PBEsol ΔSCF on HSE06 geometries predicts that a Si atom (bonded to 3 O at 1.65 to 1.68 Å and 1 Si at 2.38 Å; 1.3 Å from the defect's centre; 1.5 Å into the amorphous SiO2 from the interface) at an O vacancy (charge -1; spin moment 1 μB; 0.4 Å into the amorphous SiO2 from the interface) in a stack of SiO2 on Si3N4 (remark: atoms' shifts narrowly missed their lab check; one small model of the interface; the carrier is trapped on other atoms nearby; the frozen core made Si's shifts 12% too large in test molecules; includes this model's interface dipole) has an initial-state part of the Si 2p shift (relative to the mean line inside the amorphous Si3N4 without the defect) of 0.10 eV and a final-state (screening) part of the Si 2p shift (relative to the mean line inside the amorphous Si3N4 without the defect) of 0.22 eV. r2SCAN ΔSCF predicts that the $\mathrm{Ga_{Si}}$-$\mathrm{B_{Si}}$ associate in diamond cubic silicon (charge 0, atom: Si with 3 Si at 2.34 to 2.37 Å and 1 Ga at 2.41 Å, 2.4 Å from the defect) (remark: such values missed their lab check; the ground state's spin is unsure; HSE06 may give another structure; one k-point can split like atoms by about 0.3 eV; the frozen core may make Si's shifts 10 to 20% too large) has an initial-state part of the Si 2p shift (relative to the perfect crystal) of -0.47 eV.